formula & theory & remark & standard potential E° vs. SHE [V] \\
\hline
aqueous half-reaction [MoO2(OH)2(H2O)] + e⁻ ⇌ [MoO(OH)4]⁻ & PBE0-D3(BJ)/SMD//B3LYP-D4 with 12 explicit outer waters & the method's mean absolute error on like measurements is 0.19 V & 0.01 \\